Calculated properties

We ran transition-state theory on r2SCAN+rVV10 (no better than guessing on published processes) on the initial uptake of tricarbonyl(trimethylenemethane)ruthenium after the inhibitor butylphosphonic acid (100 Pa; a layer with a one-molecule gap in each cell wherever it stays) on bare TiN(100) vs. amorphous SiO₂ (4.1 OH nm⁻²) (precursor partial pressure 10 Pa) (remark: this method missed its lab check on sticking probabilities; first steps on ideal surfaces, not a film's selectivity; one patch of a glass that a learned potential made; the reference surface relaxed to a lower form; the slab has a lower form; this approach missed its lab check on selectivity; uptake on SiO2 may be too high; uptake on TiN(100) may be too low) and found that its log10 of the uptake rate on TiN(100) over that on SiO2 (150 °C) is -27.9, its log10 of the uptake rate on TiN(100) over that on SiO2 (250 °C) is -22.7 and its log10 of the uptake rate on TiN(100) over that on SiO2 (350 °C) is -19.2.